formula & space group & case & functional & remark & result \\
\hline
a-SiO2 (4.1 Si-CH3/nm²) & - & O atom (in a molecule with no bond to the surface; bonded to H and P; donating an H bond to O; one of 2 alike) of intact adsorbed BuPO3H2, surface coverage 0.69 nm⁻² & r²SCAN ΔSCF on r²SCAN+rVV10 geometries & not checked against measurements; one small patch, and a learned potential made the glass & core-level O 1s binding-energy shift (relative to O bonded to H and P in gaseous BuPO3H2) -1.66 eV; initial-state part of the O 1s shift (relative to O bonded to H and P in gaseous BuPO3H2) -0.67 eV; final-state (screening) part of the O 1s shift (relative to O bonded to H and P in gaseous BuPO3H2) -0.99 eV \\
wurtzite AlN with Sc on 50% of the cation sites, with the dopants filling whole columns along c & - & stress-free, Al24Sc24N48 cell & r²SCAN+rVV10 & - & κ⊥ (static, perpendicular to c, fixed strain) 10.21; ε∥(0) for E ∥ c at fixed strain 16.32 \\
5-cation-layer free-standing (10-10) slab of hexagonal wurtzite AlN (P63mc) & - & unpassivated & HSE06 on r²SCAN+rVV10 geometries & not checked against measurements; the k-mesh can miss a band edge & energy from the valence band maximum to the vacuum level (average of both surfaces) 6.52 eV; χ (mean of both faces) 2.21 eV; computed energy gap (counting any surface states) 4.3 eV \\
SiO2 on Si(110) & - & O atom (bonded to 2 Si at 1.61 Å with an angle of 142°; 4.1 Å from the defect's centre; 3.6 Å into the amorphous SiO2 from the interface) at a Si dangling bond (backed by three O) (charge 0; spin moment 1 μB; 4.3 Å into the amorphous SiO2 from the interface) in a stack & r²SCAN ΔSCF on HSE06 geometries & atoms' shifts narrowly missed their lab check; one small model of the interface; the mean of any spin-split line & O 1s core-level shift relative to the same atom in the defect-free structure 0.00 eV \\
Au_S defect in a free-standing 1T-SnS2 monolayer & - & - & rev-vdW-DF2 & - & most stable charge state for EF at midgap 1 e \\
Al2O3 film on the Al0.25Ga0.75N(0001) substrate & - & Al atom (bonded to 4 N at 1.89 to 1.91 Å; 6.0 Å into the Al0.25Ga0.75N from the interface at the Ga face (0001) of Al0.25Ga0.75N) in a stack & PBEsol ΔSCF on HSE06 geometries & atoms' shifts narrowly missed their lab check; one small model of the interface; the glass has partly ordered; the frozen core made Al's shifts 12% off in test molecules & ΔEB(Al 2p) referenced to the average line position inside the Al0.25Ga0.75N -0.01 eV; initial-state shift ΔEB of the Al 2p level relative to its mean in the interior of the Al0.25Ga0.75N -0.01 eV; ΔBE(Al 2p) from final-state screening (vs. Al0.25Ga0.75N interior average) 0.00 eV \\
rock-salt ZrN & Fm-3m, cubic & V_N–As_N center, at the energy minimum of the migration path & RPBE & a rival form or path lies close; not checked against measurements & lowest eigenvalue of the elastic dipole tensor (positive for lattice expansion) 20.8 eV; median of the three elastic dipole tensor eigenvalues (positive when the crystal tends to expand) 25.2 eV; largest eigenvalue of the defect force-dipole tensor (positive when the defect expands the lattice) 25.2 eV \\
pristine Mo(110) & - & tricarbonyl(trimethylenemethane)ruthenium adsorbed on a full inhibitor layer of acetylacetone (enol) (bound by Hacac → C5H7O2* + ½ H2; 3.3 per nm²), less one molecule per cell,, supercell area of 1.54 nm² & r²SCAN+rVV10 & it binds more strongly between the inhibitors & nearest-neighbour distance from the molecule's O to surface Mo 2.38 Å; precursor Ru height above the top non-hydrogen atom of the undisturbed layer 1.8 Å; Bader net charge of the adsorbate -0.12 e \\